Q: What does DFT (r2SCAN) give for UNiGa (P6̄2m, #189)?
A: The magnetic moment is 0.00 μB/atom.
In the lab, it shows a saturation moment per atom of 0.433 μB (single crystal, along c).